tetragonal Al₂S₂Se (I4₁md, No. 109) / HSE06 (remark: doubtful: it includes the strain energy of another functional's geometry) / formation energy: -1.1 eV/atom
rhombohedral Sb₃Al₂P₃As₂ (R3m, No. 160) / PET-OMAD-S (machine-learned potential) / formation energy: 0.0 eV/atom
La2AsSe (C2/c) / PBEsol / formation energy: -1.8 eV/atom
cubic CaNaAs (F-43m, No. 216) / RPA@r²SCAN / formation energy: -1.0 eV/atom
CuInGe2O6 (R3) / HSE06 (remark: doubtful: it includes the strain energy of another functional's geometry) / formation energy: -1.5 eV/atom
cubic InV₃N (Pm-3m, No. 221) / RPA@r²SCAN / formation energy: -0.5 eV/atom
orthorhombic CoRu₂W (Pmm2, No. 25) / SOGGA / formation energy: 0.0 eV/atom
tetragonal Pt₉Pd₃Sc₂Mg₂ (I4/mmm, No. 139) / PET-OMAD-S (machine-learned potential) / formation energy: -0.8 eV/atom